HISS predicts that an O vacancy near the interface of monoclinic HfO2(001) on amorphous SiO2 (1.5 Å into the monoclinic HfO2 from interface 1) (remark: one site in one model; a metastable level in HSE06; the defect moves or rebonds away from this site; its rebonding leaves an atom further out short of a bond; the same calculation in HSE06 missed its lab check) has a (+1/0) charge transition level above the VBM of monoclinic HfO₂ of 4.55 eV and a (0/-1) charge transition level above the VBM of monoclinic HfO₂ of 6.40 eV.